Calculated properties

Formula & System & Method & Remark & Result \\
\hline
O-vacancy–H complex near the interface of HfO$_2$ on SiO$_2$ on Si(001) (model 2) & 1.0 Å into the amorphous SiO$_2$ from interface 1, the upper (001) face of silicon against SiO$_2$ & DFT-HSE06 & one site in one model & total spin moment in charge state -1 0.00 μ_B; shortest bond length of the H atom, to Si, charge state -1 1.454 Å; IAO partial charge on H (charge state -1) -0.17 e \\
reaction MoCp(CO)2(NO)* → Mo(cyclo[CCHCHCHCH])(CO)2(NO)* + H* on Mo(110) precovered with 11.4 O per nm² & 1.75 nm² of surface per periodic cell & harmonic transition-state theory on RPBE//rev-vdW-DF2 & the layer rearranges into a higher form than its reference, and a lower one may exist; the layer has a lower arrangement that the search missed; may be too fast, as any rise to the separated fragments isn't counted & decadic logarithm of the forward rate coefficient in s⁻¹ at 200 °C 0.9; decadic logarithm of the forward rate coefficient in s⁻¹ at 300 °C 3.1; decadic logarithm of the forward rate coefficient in s⁻¹ at 400 °C 4.6 \\
single platinum adatom on the hydrogen-terminated (111) surface of silicon (one hydrogen atom per top-layer atom) & - & transition-state theory on HSE06//r2SCAN+rVV10 with r2SCAN+rVV10's prefactor & the same calculation in r2SCAN+rVV10 missed its lab check on barriers; it lies within the top layers, so is no ordinary adatom; the saddle lies beneath the surface & adatom hop rate per path along the easy diffusion direction at 25 °C 6300 s⁻¹; adatom hop rate per path along the easy diffusion direction at 100 °C 350000 s⁻¹; adatom hop rate per path along the easy diffusion direction at 250 °C 3.4e+07 s⁻¹; adatom hop rate per path along the easy diffusion direction at 400 °C 4.4e+08 s⁻¹ \\
bare monoclinic-phase ZrO$_2$ (-111) substrate & surface Zr atom (bonded to 7 O, and to S of the adsorbate; 1.5 Å below the adsorbate-free surface's top heavy atom) beside reacted MeSH (split into CH3S (on Zr) and H (on O)), surface coverage 0.75 nm⁻² & r2SCAN ΔSCF on r2SCAN+rVV10 geometries & its lab check passed, but had no case like this; its calibration, in a metal, may not carry over; other products may be lower; less sure for a transition metal in a compound & binding energy E$_b$ of the zirconium 3d5/2 level with respect to the vacuum level of the surface without adsorbates (calibrated to one measured line) 186.76 eV \\
fluorinated monoclinic HfO2(-111), with 18.3 F per nm² & surface O atom (bonded to 3 Hf; 4.7 Å below the adsorbate-free surface's top heavy atom; one of 2 alike) beside intact adsorbed AlCl3, coverage 0.76 per nm² & r2SCAN on r2SCAN+rVV10 geometries & the surface is metastable, as it has a lower form; a bond of the surface opens & initial-state Bader charge of O (no core hole) -1.28 e; net Bader charge of the core-ionized oxygen atom, core-hole charge included -0.78 e \\
non-crystalline In-Ga oxide of metal composition In:Ga = 1:2 & Ga atom (neighbours O at 1.81, 1.82, 1.84 and 1.92 Å; nearest metal Ga at 2.91 Å; 2.51 Å from the defect) at interstitial H (charge +1; as a hydroxyl; nearest metals Ga at 2.5 Å, In at 2.6 Å, Ga at 2.7 Å, Ga at 2.8 Å and In at 3.2 Å) & DFT-r2SCAN & such values missed their lab check; a learned potential made the glass; the sign means little, as η is near 1 & ⁷¹Ga quadrupolar coupling constant C_Q -22.7 MHz; EFG asymmetry parameter η 0.95 \\
MoCl$_5$* + SiCl$_3$* → MoCl$_4$* + SiCl$_4$* on Mo/Si-terminated t-MoSi$_2$(110) & - & RPBE//rev-vdW-DF2 & - & activation barrier with respect to the separately adsorbed reactants 0.73 eV \\
bare GaAs(110) & surface Ga atom (bonded to 3 As, and to Cl of the adsorbate; 0.2 Å below the adsorbate-free surface's top heavy atom) beside reacted Cl2 (split into Cl (on As) and Cl (on Ga)), coverage 0.74 per nm² & PBEsol ΔSCF on r2SCAN+rVV10 geometries & its lab check passed, but had no case like this; its calibration, in a metal, may not carry over; other products may be lower & binding energy E$_b$ of the gallium 2p3/2 level with respect to the vacuum level of the surface without adsorbates (calibrated to one measured line) 1121.79 eV \\